{"formula": "α-cristobalite SiO2(101) with 4.9 F atoms per nm²", "case": "etch step (*O)SiF3 + *Si-F → *O-*Si + SiF4(g) (SiF4 leaving, with a neighbour's F; once the site has reacted with 2 HF), 1.63 nm² surface cell", "xc": "ωB97M-V//r2SCAN+rVV10", "remark": "not checked against measurements", "ΔE_rxn before desorption of the products [eV]": 2.62}